Calculated properties

When an Y_Zr-Y_Zr pair in baddeleyite (ZrO2) is calculated with HSE06 hybrid DFT, the binding energy (positive if they attract) (Fermi level at mid-gap) is -0.15 eV, the binding energy (positive if they attract) (Fermi level at the conduction band's bottom) is -0.15 eV and the binding energy (positive if they attract) (between neutral defects) is 1.16 eV. When a V_Si-B_Si pair in diamond cubic Si is calculated with HSE06 hybrid DFT (remark: the host may rearrange around v_Si(-2)), the binding energy (positive if they attract) (Fermi level at the conduction band's bottom) is -0.48 eV. When Al on Ga's site next to F on N's site in wurtzite GaN in P63mc is calculated with HSE06 hybrid DFT, the binding energy (positive if they attract) (Fermi level at the valence band's top) is 0.02 eV, the binding energy (positive if they attract) (Fermi level at mid-gap) is 0.02 eV, the binding energy (positive if they attract) (Fermi level at the conduction band's bottom) is 0.26 eV and the binding energy (positive if they attract) (between neutral defects) is 0.26 eV. We ran r2SCAN meta-GGA on a Zn_Ga-Zn_Ga pair in monoclinic Ga2O3 and found that its binding energy (positive if they attract) (Zn_Ga(0) + Zn_Ga(0) → Zn_Ga–Zn_Ga(0)) is 0.39 eV, its binding energy (positive if they attract) (Zn_Ga(-1) + Zn_Ga(0) → Zn_Ga–Zn_Ga(-1)) is 0.25 eV and its binding energy (positive if they attract) (Zn_Ga(-1) + Zn_Ga(-1) → Zn_Ga–Zn_Ga(-2)) is -0.35 eV.